Computed values

rev-vdW-DF2 run on monoclinic CaO4Sn3 in Cm finished: ⟨d⟩ from the Ca site to its 5 NNs = 2.381 angstrom
PBE run on monoclinic Bi2Ca2O5 in P21/c finished: ⟨d⟩ from the Ca site to its 5 NNs = 2.451 angstrom